Computed values

[GGA-PBEsol] phosphorus at the (10-11)[1-210] symmetric tilt grain boundary in hcp ruthenium, one solute atom per 0.66 nm² (remark: the same calculation in r2SCAN missed its lab check): segregation energy at the most stable site, relative to a substitutional site in bulk Ru (negative = favorable segregation) = -1.13 eV